According to MS-PBEl, C28H14O6 [#14] has a calculated smallest direct gap of 0.529 eV.